Simulation summary

At the HSE06 on r²SCAN geometries level, an O atom (bonded to 1 In, 1 Ga and 1 Zn at 1.85 to 2.05 Å) in low-density a-InGaZnO4 model with ρ = 4.75 g·cm⁻³ (defect-free quenched configuration #6) (remark: such values missed their lab check; a learned potential made the glass) shows a ¹⁷O QCC (C_Q) of 5.29 MHz.